Calculated properties

crystal	symmetry	system	method	remark	result
hydroxylated bixbyite Y2O3(111) substrate with 3.1 × 10¹⁴ bridging OH groups/cm²	-	F atom (in C2F3O2; bonded to C; one of 2 alike) of the adsorbed product of the step OH* + CF3COOH → O2CCF3* + H2O, coverage 0.52 × 10¹⁴ cm⁻²	r2SCAN+rVV10	the product may have lower forms	F–C bond length 1.33 angstrom; height h above the top non-H atom of the adsorbate-free slab 2.7 angstrom
4H-silicon carbide	P6_3mc	substitutional Mg impurity at the Si site adjacent to F in an interstitial position (Mg_Si–F_i), -1 charge state in 4H, slightly distorted from Cs to C1 symmetry	PBEsol at r2SCAN's lattice	the structure changed as it relaxed; further local modes may be missing	F–C bond length at the defect 1.434 angstrom; Mg–F bond length at the defect 1.789 angstrom
amorphous Al2O3 with 7.2 F per nm²	-	F atom (bonded to C; one of 2 alike) of intact adsorbed CF2, coverage 0.90 per nm²	r2SCAN+rVV10	one small patch, and a learned potential made the glass; the surface is metastable, as it has a lower form; at best metastable, as a reacted form is lower	F–C bond length 1.28 angstrom; height h above the top non-H atom of the adsorbate-free slab 0.7 angstrom